* hexagonal zinc telluride in P6_3mc: PBE (remark: doubtful) mean electronic relative permittivity 8.761 [experiment: ZnTe (sphalerite, F-43m): electronic permittivity = 7.28]
* HfTaSi in Pnma: PBE (remark: doubtful: it includes the strain energy of another functional's geometry) formation energy -0.68 eV per atom
* Ga2NP in R3m, at 9 GPa: r2SCAN density of states within about 0.2 eV of the Fermi level 0.055 states/eV per atom
* CdN2 in Pna2_1: vdW-DF-C09 volume 12.0 Å³ per atom